Calculated properties

compound; system; theory; remark; segregation energy from its most stable form, off the lattice sites beside an empty Co site, in bulk CoSi2 (negative if bound) [eV]
Mg substituting for Co at the Σ11 (113)[1-10] symmetric tilt grain boundary in fluorite CoSi2; substituting on the most open Co site, one solute atom per 0.94 nm²; r²SCAN; not checked against measurements; -1.57